According to AM05, BaMg2Zn2Si3 [P-4m2] has an average DOS within approximately ±0.4 eV of the Fermi level of 0.174 states/eV per atom. At the HSE06 level, a (100)-oriented surface of LaCuOSe [P4/nmm] (8.0 Å film) shows an electron affinity (EA) of 1.85 eV. According to PET-MAD-S 1.6 (machine-learned potential), YSc5N6 [C2/m] (remark: without LO-TO splitting) has a maximum zone-center phonon frequency (no LO-TO splitting) of 652 cm-1. At the PET-MAD-S 1.6 (machine-learned potential) level, a selenium substitutional on tellurium (SeTe) in Mg3CTe [Pm-3m] (1 in 8) shows a substitution energy E_sub of -0.62 eV. At the PBEsol level, BaNi2As2 [C2/m] shows a volume of 19.5 Å³ per atom. According to r2SCAN+rVV10, a sheet of SnGeTeSe (remark: doubtful) has an electron affinity (EA) of 3.60 eV. At the PET-OMat-S (machine-learned potential) level, a (100)-oriented surface of ordered Ga0.8Al0.2As0.8Sb0.2 [Imm2] (8.3 Å film) shows a γ_surf of 0.53 J/m^2. According to LDA, TiNiGe2 [Pmn2_1] has an average DOS within approximately ±0.2 eV of the Fermi level of 0.421 states/eV per atom. At the PBE level, a (100)-oriented surface of GeSc2Se2Te2 [Imm2] (14.0 Å film) (remark: doubtful: it includes the strain energy of another functional's geometry) shows a γ_surf of 0.16 J/m^2. At the LDA level, a (001)-oriented surface of AgCu2Sn [Cmcm] (8.8 Å film) shows a work function Φ of 4.84 eV. According to PBEsol, the (100) surface of LaNi2SnSi [I4mm] (6.4 Å film) has a work function Φ of 3.42 eV. According to HSE06@PBE, the (0001) surface of SiSn [P63/mmc] (20.7 Å film, hydrogen-capped) has a calculated direct band gap of 0.947 eV.